DFT results

Formula  Space group  Theory  Result  observed
Ba2ZrF8  Pnma  DFT-HSE06  electronic permittivity 2.43; refractive index 1.56; birefringence 0.026; reflectance below the gap 0.048; electronic polarisability 12.5 Å³ per formula unit  -
CaCuCrS3  P21/m  DFT-HSE06  electronic permittivity 7.24; refractive index 2.69; birefringence 0.361; reflectance below the gap 0.210; electronic polarisability 17.3 Å³ per formula unit  -
RbSbF₆  R3̄  DFT-HSE06  electronic permittivity 1.98; refractive index 1.41; birefringence 0.011; reflectance below the gap 0.028; electronic polarisability 7.55 Å³ per formula unit  -
Ca₂Pd₃O₈  R3̄m  DFT-r2SCAN  electronic permittivity 6.23; ionic permittivity 4.35; refractive index 2.50; birefringence 0.638; reflectance below the gap 0.183; electronic polarisability 25.4 Å³ per formula unit  -
ZnInPS  R3m  DFT-HSE06  electronic permittivity 6.88; refractive index 2.62; birefringence 0.058; reflectance below the gap 0.201; electronic polarisability 14.5 Å³ per formula unit  -
β-SiB₃  -  DFT-r2SCAN  electronic permittivity 10.4; ionic permittivity 1.60; refractive index 3.22; birefringence 0.532; reflectance below the gap 0.277; electronic polarisability 7.36 Å³ per formula unit  -
Zr₂RuPtSb₂  I4̄2d  DFT-HSE06  electronic permittivity 15.0; refractive index 3.87; birefringence 0.006; reflectance below the gap 0.347; electronic polarisability 25.0 Å³ per formula unit  -
Cu3SiO4  I-42m  DFT-HSE06  electronic permittivity 8.15; refractive index 2.86; birefringence 0.502; reflectance below the gap 0.232; electronic polarisability 14.8 Å³ per formula unit  -
Cu₂WSe₄  P4̄2m  r2SCAN and r2SCAN+rVV10  electronic permittivity 6.64; ionic permittivity 0.38; refractive index 2.58; birefringence 0.411; reflectance below the gap 0.194; electronic polarisability 26.1 Å³ per formula unit  -
Cu₂MgSnTe₄  I4̄2m  r2SCAN and r2SCAN+rVV10  electronic permittivity 11.8; ionic permittivity 1.71; refractive index 3.43; birefringence 0.274; reflectance below the gap 0.301; electronic polarisability 44.1 Å³ per formula unit  -
Li₂ZnGeS₄  Pc  DFT-HSE06  electronic permittivity 4.40; refractive index 2.10; birefringence 0.045; reflectance below the gap 0.126; electronic polarisability 20.4 Å³ per formula unit  -
CoCO₃  R3̄c  DFT-HSE06  electronic permittivity 3.28; refractive index 1.81; birefringence 0.225; reflectance below the gap 0.083; electronic polarisability 4.83 Å³ per formula unit  refractive index = 1.855 (sphaerocobaltite, at 589 nm, greatest principal value), size of the birefringence = 0.254 (sphaerocobaltite)
CdInBr₃  Pnma  DFT-HSE06  electronic permittivity 4.79; refractive index 2.19; birefringence 0.021; reflectance below the gap 0.139; electronic polarisability 19.6 Å³ per formula unit  -
CaPtTeO₆  P312  DFT-r2SCAN  electronic permittivity 4.25; ionic permittivity 4.70; refractive index 2.06; birefringence 0.411; reflectance below the gap 0.120; electronic polarisability 14.6 Å³ per formula unit  -
CsCdPO₄  P2₁  DFT-r2SCAN  electronic permittivity 2.72; ionic permittivity 4.63; refractive index 1.65; birefringence 0.022; reflectance below the gap 0.060; electronic polarisability 10.8 Å³ per formula unit  -
SiPN₃  Cc  DFT-HSE06  electronic permittivity 3.84; refractive index 1.96; birefringence 0.116; reflectance below the gap 0.105; electronic polarisability 6.51 Å³ per formula unit  -